Calculated properties

rhombohedral Pb2MgCdO6 (lead magnesium cadmium oxide) (space group R3, No. 146) / AFQMC on cohesion (with the RPA's size correction) / AFQMC atomization energy per atom 4.11 eV atom⁻¹ / proportion of the cohesion energy arising from correlation effects 53 %